First-principles data

A substitutional Ga impurity at the Mg site in geikielite (magnesium metatitanate) (R-3, rhombohedral) (on 1 of 8 sublattice sites) was studied in GGA-PBEsol, where its substitution energy equals 3.32 eV.